First-principles data

formula  symmetry  case  method  result
BaTbAgS3  C2/m  -  r2SCAN  optical dielectric constant calculated with r2SCAN 6.10
Cd4ZnTe5  I-4  -  r²SCAN+rVV10  average volume per atom 33.2 Å3/atom
(001)-oriented Ti2Ta3Mo4 surface  I4/mmm  slab: large  RPBE  E_ads of CO (RPBE) -2.724 eV
delta-strontium metasilicate  -  -  HSE06  net spin moment 0.00 μ_B/atom
(10-11)-oriented ZrPd2P2 surface  P-3m1  -  r2SCAN  γ_surf 0.80 J m-2
Ag2Zn3F8  C2/m  -  r2SCAN  net spin moment 0.00 μ_B/atom
(10-11)-oriented Li4Cu3Ni3Te2O16 surface  R32  -  r2SCAN  γ_surf 1.03 J m-2
Hf5Sn3C  P6_3/mcm  -  r2SCAN  average volume per atom 19.4 Å3/atom
wolframite-type manganese tungstate  -  -  r²SCAN+U (on a learned potential's structures, which DFT didn't relax again where its forces were small, with any size correction from that potential's own relaxations)  hydrogen interstitial migration energy for three-dimensional diffusion 0.904 eV
Pt5ZnAl2  Cmmm  -  r2SCAN  modulus of rigidity (G) 93 GPa; modulus of elasticity 246 GPa
Ga2SnO4  Ama2  -  HSE06  net spin moment 0.00 μ_B/atom
Tl2Hg5Te8  I-4m2  -  r²SCAN+rVV10  average volume per atom 35.4 Å3/atom